Computed values

| crystal | symmetry | theory | superconducting temperature by anisotropic Eliashberg theory [K] |
|---|---|---|---|
| Cd1 Pt5 Sb1 | P4/mmm | anisotropic Eliashberg theory in PBEsol | 0.0 |